Within PBEsol, TaNb5S6 (P-31m) is found to have a density of states N(E) averaged over approximately E$_F$ ± 0.4 eV of 0.595 states/eV per atom, a largest normal-mode wavenumber at the simulation cell's Brillouin-zone center of 396.5 cm⁻¹ and a formation energy referenced to the P63/mmc phases of NbS and TaS of -2.194 meV per atom.

Sr$_4$Ir$_4$TlCdSi$_2$ (I4mm, No. 107) was studied in r²SCAN, where its density of states N(E) averaged over approximately E$_F$ ± 0.4 eV equals 0.380 states/eV per atom.

Within LDA, intermetallic NbMoPt$_6$Zn$_4$ (I4/mmm, No. 139) is found to have a density of states N(E) averaged over approximately E$_F$ ± 0.4 eV of 0.414 states/eV per atom.

Within PBEsol, intermetallic ZnAg$_3$Zr$_4$Bi$_4$ (I4mm, No. 107) is found to have a density of states N(E) averaged over approximately E$_F$ ± 0.4 eV of 0.762 states/eV per atom.

intermetallic ZrTi$_2$CuCd$_2$ (I4/mmm, No. 139) was studied in r²SCAN, where its density of states N(E) averaged over approximately E$_F$ ± 0.4 eV equals 0.763 states/eV per atom, its spin polarization P close to the Fermi level equals 13.53 % and its highest spin moment of any atom equals 1.145 μ_B.

Within LDA, In3SnGe2Sb3 (R3) is found to have a density of states N(E) averaged over approximately E$_F$ ± 0.4 eV of 0.377 states/eV per atom.

SrLaAu4 (Cmmm) was studied in PBEsol, where its density of states N(E) averaged over approximately E$_F$ ± 0.4 eV equals 0.575 states/eV per atom and its largest normal-mode wavenumber at the simulation cell's Brillouin-zone center equals 137.8 cm⁻¹.

zirconium gallium nitride (Zr$_2$GaN) (C2/m, No. 12) was studied in r2SCAN+D3(BJ)-ATM+SOC, where its density of states N(E) averaged over approximately E$_F$ ± 0.4 eV equals 0.364 states/eV per atom.

scandium bismuth telluride (Sc$_2$BiTe) (C2/m, No. 12) was studied in r²SCAN, where its density of states N(E) averaged over approximately E$_F$ ± 0.4 eV equals 0.596 states/eV per atom.

WGe5C6 (C222) (at 6 GPa) was studied in PBEsol, where its density of states N(E) averaged over approximately E$_F$ ± 0.4 eV equals 0.324 states/eV per atom.

Within MS-PBEl, calcium rhodium nitride (CaRhN) (P4/mmm, No. 123) is found to have a density of states N(E) averaged over approximately E$_F$ ± 0.4 eV of 0.432 states/eV per atom.

Within HSEsol, Nb10SnPb (C2/m) (-0.75% uniaxial strain along [100]) is found to have a density of states N(E) averaged over approximately E$_F$ ± 0.4 eV of 0.615 states/eV per atom, an energy relative to the unstrained structure of 0.568 meV per atom and a uniaxial stress (tension positive) of -1.159 GPa.